* Mg2HgCdSe4 (I-42m), (101) face, terminated by a half layer of Se over Hg, from the bulk band edges: r²SCAN+rVV10 ionization energy 6.6 eV
* Li3Sr3Ni4N4 (Immm): r²SCAN nearest neighbours (Ni–N) 1.75 Å, nearest neighbours (Li–N) 2.00 Å, nearest neighbours (Sr–N) 2.63 Å
* Sc2SbSe (Pmmn): r²SCAN nearest neighbours (Sc–Se) 2.79 Å, nearest neighbours (Sc–Sb) 2.90 Å
* pyrite-type ruthenium ditelluride, small electron polaron: r²SCAN (remark: no self-trapped carrier was found) trapping energy 0.00 eV